First-principles data

PBEsol ΔSCF on r2SCAN+rVV10 geometries run on α-cristobalite SiO2(101) slab with single (Q3) silanols at a coverage of 4.9 nm⁻², B atom (bonded to 3 H, and to O of the surface) of intact adsorbed BH3, coverage 0.61 × 10¹⁴ cm⁻² (remark: its lab check passed, but had no case like this) finished: B 1s BE (vs. E_vac of the adsorbate-free surface, one-point calibration to experiment) = 195.07 eV
HSE06 ΔSCF on r2SCAN+rVV10 geometries run on hydroxylated α-Al2O3(0001), with 15.3 bridging OH per nm², B atom (bonded to 3 H, and to O of the surface) of intact adsorbed BH3, coverage 0.73 per nm² (remark: its lab check passed, but had no case like this) finished: B 1s BE (vs. E_vac of the adsorbate-free surface, one-point calibration to experiment) = 193.08 eV
r2SCAN ΔSCF on r2SCAN+rVV10 geometries run on O-covered Ir(111) (0.25 ML, fcc sites, 2×2), B atom (bonded to 3 H, and to 3 Ir of the surface) of intact adsorbed BH3, coverage 0.98 × 10¹⁴ cm⁻² (remark: its lab check passed, but had no case like this; at best metastable, as a reacted form is lower) finished: B 1s XPS peak position on a Fermi-referenced binding-energy scale calibrated with one measured line = 189.05 eV